First-principles data

Compound	Space group	Case	Functional	EA [eV]
ordered Cd₀.₂₅Zn₀.₇₅S₀.₇₅Te₀.₂₅(010)	Cm	5.9 Å thick film	HSE06	3.24